First-principles data

Co2C (dicobalt carbide) (space group Pnnm), +1.6% uniaxial deformation along [001] | MVS | N(E) within ~0.2 eV of E_F 0.940 states/eV per atom
Pb2GeHgTe4 (space group Cmmm) | DFT (LDA) | N(E) within ~0.2 eV of E_F 0.357 states/eV per atom